Simulation summary

- Sc$_{3}$S$_{4}$ in No. 65: v2-sregTM DOS within ~0.4 eV of E$_{F}$ 0.291 states/eV per atom
- Rh3NiGa2 in P4/mmm, Ge substituting for Ga, 1 in 8: rev-vdW-DF2 DOS within ~0.4 eV of E$_{F}$ 0.838 states/eV per atom, spin polarization near the Fermi level -36.62 %, net spin magnetic moment per cell 5.348 μ_B, maximum site-projected spin moment 0.750 μ_B
- AlZn$_{3}$Ag$_{4}$Ca$_{2}$ in No. 21, cadmium-for-zinc substitution (8-fold site), 1 in 9: HSE06 (remark: doubtful) DOS within ~0.4 eV of E$_{F}$ 0.343 states/eV per atom
- CuNiRu in No. 156, silver-for-ruthenium substitution, 1 in 9: r2SCAN DOS within ~0.4 eV of E$_{F}$ 1.111 states/eV per atom
- Al$_{8}$CaSr$_{3}$ in No. 156, sodium-for-strontium substitution (next to 12 Al and 4 Sr), 1 in 9: WC DOS within ~0.4 eV of E$_{F}$ 0.485 states/eV per atom
- MgLaSn in I4/mmm: LDA (remark: doubtful: the average over energy may be far from the value at the Fermi level itself, and can even change the other way) DOS within ~0.4 eV of E$_{F}$ 0.504 states/eV per atom
- HfTiCrN$_{3}$ in No. 156, neutral missing chromium atom, 24-atom cell: LAK (remark: not the ground state) DOS within ~0.4 eV of E$_{F}$ 0.291 states/eV per atom, spin polarization near the Fermi level -9.42 %, net spin magnetic moment per cell 6.225 μ_B, maximum site-projected spin moment 2.550 μ_B
- NbTaCAs in No. 164, germanium-for-arsenic substitution, 1 in 8: rMS-RPBEl DOS within ~0.4 eV of E$_{F}$ 0.318 states/eV per atom
- NiZn2Al6 in P31m, neutral Al vacancy (4-fold site), 27-atom cell: HSE06 DOS within ~0.4 eV of E$_{F}$ 0.315 states/eV per atom
- In$_{8}$Mg$_{4}$Ba in No. 12, neutral hydrogen at an interstitial site, 26-atom cell: optB88-vdW DOS within ~0.4 eV of E$_{F}$ 0.387 states/eV per atom
- Hf2Ti2CN3 in P4/mmm, neutral Hf-on-Ti antisite, 32-atom cell: r2SCAN DOS within ~0.4 eV of E$_{F}$ 0.340 states/eV per atom
- Ni$_{3}$PdGeSi$_{3}$ in No. 146, platinum-for-palladium substitution, 1 in 4: HSE06 DOS within ~0.4 eV of E$_{F}$ 0.272 states/eV per atom
- Sn$_{6}$GeSi$_{5}$ in No. 6, aluminum-for-silicon substitution (site 3 of 5), 1 in 10: r2SCAN DOS within ~0.4 eV of E$_{F}$ 0.160 states/eV per atom
- C54 TiSi$_{2}$ in No. 70, calcium-for-titanium substitution, 1 in 12: r2SCAN+rVV10 DOS within ~0.4 eV of E$_{F}$ 0.384 states/eV per atom
- Ga$_{5}$Ca$_{3}$ in No. 11, neutral missing calcium atom (next to 6 Ca and 9 Ga), 32-atom cell: r2SCAN DOS within ~0.4 eV of E$_{F}$ 0.326 states/eV per atom
- ZnMgSrGe$_{2}$ in No. 119, neutral germanium-on-zinc antisite defect, 25-atom cell: r2SCAN DOS within ~0.4 eV of E$_{F}$ 0.324 states/eV per atom
- NiCo$_{2}$Ir in No. 119, neutral missing nickel atom, 32-atom cell: PBEsol DOS within ~0.4 eV of E$_{F}$ 1.532 states/eV per atom, spin polarization near the Fermi level -17.71 %, net spin magnetic moment per cell 29.86 μ_B, maximum site-projected spin moment 1.796 μ_B
- BiZr in No. 198, neutral nitrogen at an interstitial site, 32-atom cell: PBEsol DOS within ~0.4 eV of E$_{F}$ 0.484 states/eV per atom
- Pd$_{2}$Ti in No. 139, tin-for-titanium substitution, 1 in 9: HLE17 DOS within ~0.4 eV of E$_{F}$ 0.673 states/eV per atom
- CsCl-type RuSi in Pm-3m, Au substituting for Ru, 1 in 16: BEEF-vdW DOS within ~0.4 eV of E$_{F}$ 0.347 states/eV per atom
- C40 TaGe$_{2}$, nickel-for-germanium substitution (site 2 of 2), 5.56% Ni: r2SCAN DOS within ~0.4 eV of E$_{F}$ 0.320 states/eV per atom
- PdNb2S6 in C2/m, neutral Pd interstitial, 27-atom cell: r2SCAN DOS within ~0.4 eV of E$_{F}$ 0.234 states/eV per atom
- D024 TiPd3 in P63/mmc, As substituting for Pd (site 2 of 2), 1 in 36: PBEsol (remark: doubtful: the average over energy may be far from the value at the Fermi level itself, and can even change the other way) DOS within ~0.4 eV of E$_{F}$ 0.684 states/eV per atom
- PtPdNi2Si2 in P4mm: rVV10 DOS within ~0.4 eV of E$_{F}$ 0.203 states/eV per atom
- BiSbTe$_{3}$ in No. 12, phosphorus-for-tellurium substitution (next to 4 Te), 16.7% P: sX-LDA DOS within ~0.4 eV of E$_{F}$ 0.380 states/eV per atom
- Cu$_{2}$TiGe in No. 123, neutral oxygen at an interstitial site, 32-atom cell: HSE06 DOS within ~0.4 eV of E$_{F}$ 0.293 states/eV per atom
- Ni$_{2}$WMoV$_{4}$ in No. 65: PBEsol DOS within ~0.4 eV of E$_{F}$ 1.194 states/eV per atom, alloy formation enthalpy from the P4/mmm parent compounds V$_{2}$MoNi and V$_{2}$WNi 0.467 meV per atom
- CuPtNb in No. 187, neutral missing platinum atom, 36-atom cell: HSE06 DOS within ~0.4 eV of E$_{F}$ 0.419 states/eV per atom
- Pt$_{3}$Ge$_{2}$Si$_{2}$ in No. 2, gallium-for-germanium substitution, 1 in 10: r2SCAN DOS within ~0.4 eV of E$_{F}$ 0.291 states/eV per atom
- CuNi$_{4}$Y$_{2}$As$_{3}$ in No. 115, neutral missing arsenic atom (4-fold site), 30-atom cell: r2SCAN+rVV10 (remark: doubtful: the average over energy may be far from the value at the Fermi level itself, and can even change the other way) DOS within ~0.4 eV of E$_{F}$ 0.631 states/eV per atom
- Zr$_{2}$Al$_{4}$C$_{5}$ in No. 166, platinum-for-aluminum substitution (site 2 of 2), 6.25% Pt: optB88-vdW DOS within ~0.4 eV of E$_{F}$ 0.190 states/eV per atom
- Re8CrFeSi6 in I-42m: r2SCAN DOS within ~0.4 eV of E$_{F}$ 0.629 states/eV per atom, spin polarization near the Fermi level -5.91 %, maximum site-projected spin moment 2.278 μ_B, alloy formation enthalpy from the I4/mcm parent compounds Re$_{4}$CrSi$_{3}$ and Re$_{4}$FeSi$_{3}$ -3.342 meV per atom